crystal & symmetry & case & functional & remark & result \\
\hline
clean 4H-SiC(11$\bar{2}$0) surface & - & C atom (bonded to O and 2 C, and to C of the surface; one of 2 alike) of intact adsorbed acetylacetone (enol), surface coverage 0.93 nm⁻² & r2SCAN+rVV10 & at best metastable, as a reacted form is lower & C-O bond distance 1.44 Å; length of the shortest carbon–carbon bond 1.53 Å; upper end of the C–C bond-length range 1.57 Å; C–C(surface) bond distance 1.61 Å; z − z(top heavy atom of the adsorbate-free surface) 1.5 Å \\
one adsorbed molybdenum atom at a step with a triangular microfacet (B type) on the (111) surface of copper & - & - & transition-state theory on RPBE with r2SCAN+rVV10's prefactor & the same calculation in r2SCAN+rVV10 missed its lab check on barriers; the adatom is metastable, as it's lower once it enters or rearranges the surface; only a scale, as the barrier is under 3 kT & k$_{terrace}$ per path for hopping (T = 25 °C) 5.4e+11 s⁻¹; k$_{terrace}$ per path for hopping (T = 100 °C) 5.9e+11 s⁻¹; k$_{terrace}$ per path for hopping (T = 250 °C) 6.6e+11 s⁻¹; k$_{terrace}$ per path for hopping (T = 400 °C) 7e+11 s⁻¹ \\
a-InGaZnO (In:Ga:Zn = 3:1:1) & - & O atom (bonded to 3 In and 1 Ga; 3.13 Å from the defect) at an O vacancy holding one H (charge -1; as H on metal; the missing O was bonded to 2 In and 2 Zn; nearest metals Zn at 1.7 Å, Zn at 1.9 Å, In at 2.4 Å, Zn at 2.5 Å and Ga at 3.2 Å) & r2SCAN & not checked against measurements; a learned potential made the glass; it may ionize in a larger cell; metals trap two of the electrons, and in HSE06 such forms are almost never as stable as charge +1; includes a lasting rearrangement of the glass; without the cell's charged background, about 0.2 eV higher per unit of positive charge; with the core hole its sign may differ & O 1s binding energy shift in the initial-state approximation, relative to the O mean in the pristine film 0.38 eV; O 1s BE shift (initial state only, same atom, defective minus pristine) -0.31 eV \\
Fd-3m Ge_(1−x)Be_x with x = 0.781% (3.4×10²⁰ substitutional Be atoms per cm³) & - & periodic neutral impurities, r2SCAN lattice of the undoped host, spin-orbit coupling neglected, conduction band minimum taken at the L point & LAK on r2SCAN geometries & not checked against measurements & ratio of free-hole concentration to dopant concentration 2 \\
a-Hf$_{0.5}$Zr$_{0.5}$O$_{2}$ on a-SiO$_{2}$ & - & Zr atom (bonded to 6 O at 2.01 to 2.47 Å; 4.5 Å from the defect's centre; 6.1 Å into the amorphous Hf0.5Zr0.5O2 from the interface) at interstitial H (charge -1; 3.0 Å into the amorphous Hf0.5Zr0.5O2 from the interface) in a stack & HSE06 ΔSCF & atoms' shifts narrowly missed their lab check; one small model of the interface & change in the same atom's Zr 3d binding energy on introducing the defect -0.13 eV \\
cubic OsAl & Pm$\bar{3}$m, #221 & P at an interstitial site, ground-state configuration, P adjacent to 2 Al and 4 Os, for PH$_{3}$ reacting to give dissolved P and free H$_{2}$ & PBEsol on rescaled r2SCAN geometries & not checked against measurements & E$_{sol}$ (no ZPE) 3.51 eV; E$_{sol}$ incl. r2SCAN ZPE 3.37 eV \\
hexagonal La2O3 & P-3m1 & Co on La's site, charge +2, spin 3, about Cs symmetry, nucleus: La with 7 O at 2.32 to 2.77 Å, 3.39 Å from the atom with the most spin & r2SCAN on HSE06 geometries & hardly checked against measurements for such a metal; a lower, rearranged state exists; the isotropic part lacks core polarization & isotropic HFCC for lanthanum-139 6.58 MHz; anisotropic ¹³⁹La hyperfine coupling constant b (A∥ = a + 2b) 1.76 MHz \\
formation of AlI$_{2}$* and I* from AlI$_{3}$* on the Al/Rh-terminated RhAl(110) slab with F preadsorbed at an areal density of 11.9 nm⁻² & - & slab cell with a surface area of 1.01 nm² & harmonic transition-state theory on r2SCAN+rVV10//rev-vdW-DF2 & the same calculation in rev-vdW-DF2 missed its lab check on clean surfaces' barriers; the surface itself rearranges; the layer rearranges into a lower form than its reference; an adsorbed state may be short-lived; it may split as it lands; the layer has a lower arrangement that the search missed; the saddle has no imaginary mode on a rigid slab; counts from the reactant's rearranged layer; may include a further rebuilding of the surface; may be too fast, as any rise to the separated fragments isn't counted & log10 of the rate constant of the forward reaction in s⁻¹ at 200 °C 11.6; log10 of the rate constant of the forward reaction in s⁻¹ at 300 °C 11.7; log10 of the rate constant of the forward reaction in s⁻¹ at 400 °C 11.8 \\
a-Si$_{3}$N$_{4}$ terminated by F (4.3 nm⁻²) and NH (4.3 nm⁻²) & - & F atom (bonded to Si of the surface) of reacted WF6 (split into F5W (on N) and F (on Si)), surface coverage 0.86 nm⁻² & HSE06 ΔSCF on r2SCAN+rVV10 geometries & its lab check passed, but had no case like this; one small patch, and a learned potential made the glass; the surface is metastable, as it has a lower form; other products may be lower & F 1s core-level binding energy (CLBE, from the surface's pre-adsorption vacuum level, aligned to one measured peak) 691.13 eV \\
GaSb (F-43m) with 6.25% of the Sb atoms replaced by Te (1.1×10²¹ cm⁻³) & - & neutral dopants in a periodic supercell, lattice constants fixed at the undoped r2SCAN+rVV10 values, without SOC & TASK on r2SCAN geometries & the same calculation in HSE06 missed its lab check; the sampled k-points may miss some valleys & absorption-edge blueshift for the pristine host with as many added electrons and a uniform compensating background 0.744 eV; conductivity effective mass of the undoped host with an equal electron concentration in jellium 0.202 mₑ; unscreened Drude plasma energy with the dopants replaced by jellium at the same free-electron density 2.74 eV \\
gaseous YCl2(NiPr2) & - & name: dichloro(diisopropylamido)yttrium & ωB97M-V//ωB97X-D3(BJ) & - & Y 5s weight in the excess-electron MO of the rearranged anion 44 %; Y 4d weight in the excess-electron MO of the rearranged anion 29 %; excess-electron orbital weight outside the occupied shells of the isolated atoms (rearranged anion) 24 %; square root of the mean-square radius of the rearranged anion's excess-electron orbital 2.3 Å \\
antipolar orthorhombic Pbca Hf$_{0.75}$Zr$_{0.25}$O$_{2}$ with a strontium cation fraction of 3.12% and a compensating oxygen-vacancy concentration of 1.56% of O sites & - & zero stress, one Hf$_{23}$Zr$_{8}$SrO$_{63}$ special quasirandom structure (SQS) & HSE06 on r2SCAN+rVV10 geometries & not checked against measurements & offset of the highest occupied level from that of the polar Pca2_1 phase, aligned at the anions -0.10 eV; conduction-band offset relative to the polar Pca21 phase (anion-aligned) 0.48 eV \\
Si (Fd-3m) with Mg on 3.12% of the Si sites (1.5×10²¹ cm⁻³) & - & periodic array of neutral dopants, at the undoped r2SCAN lattice, site symmetry -43m & r2SCAN & not checked against measurements & average distance from Mg to its nearest neighbors 2.550 Å; Mg off-centering distance 0.00 Å; avg. NN bond length of the replaced host atom (undoped) 2.357 Å \\
hydroxylated monoclinic ZrO2(-111), with 4.5 bridging OH per nm² & - & Cl atom (bonded to Mo; one of 2 alike) of intact adsorbed MoOCl4, coverage 0.75 per nm² & r2SCAN on r2SCAN+rVV10 geometries & a bond of the surface opens & initial-state Bader charge of Cl (no core hole) -0.50 e; Bader charge on Cl in the core-hole state, including the charge of the hole 0.09 e; Bader electron gain ΔN of the adsorbate in response to core ionization (overestimates the transferred charge) 0.24; difference between the highest and lowest initial-state Cl 2p3/2 shifts of like atoms 0.18 eV \\
wurtzite GaN alloyed with Sr and Si at 4.17% and 4.17% of the cation sites, respectively & - & zero stress, single Ga$_{44}$Sr$_{2}$Si$_{2}$N$_{48}$ SQS, lowest-energy unconstrained switching path found, 48 f.u. reversed & r2SCAN & not checked against measurements & barrier height for polarization switching 105.0 meV per formula unit \\
ScF3(100) at its sixfold site & - & reaction Sc* + F* + Ga(NMe2)3(g) → Sc(NMe2)* + GaF(NMe2)2(g) at a top Sc atom (originally bonded to 6 F), 1.62 nm² cell & rev-vdW-DF2//r2SCAN+rVV10 & not checked against measurements & reaction energy of ligand uptake 0.46 eV \\